First-principles data

(11-20) Ti2FeCo3GaGe surface (R3m) by DFT (r2SCAN) -> E_surf 2.16 J/m2
(130) KEr2CuS4 surface (Cmcm), same facet, different termination by DFT (r2SCAN) -> E_surf 0.66 J/m2
Bi2MoO6 (Aea2), (111) surface by DFT (r2SCAN) -> E_surf 0.58 J/m2
Co3Ni2CuTe2 (P3m1), (0001) surface by DFT (r2SCAN) -> E_surf 0.06 J/m2
(110) Cd12As7Te2 surface (C2/m) by DFT (r2SCAN) -> E_surf 0.40 J/m2
(0001) HgSbAs surface (R3m) by r2SCAN+rVV10 -> E_surf 0.23 J/m2
(001) V5B6 surface (I4_1/amd) by DFT (r2SCAN) -> E_surf 3.91 J/m2
(051) HfTa2Co2CuInSn2 surface (Imm2), non-spin-polarized by DFT (r2SCAN) (remark: may be polar) -> E_surf 2.14 J/m2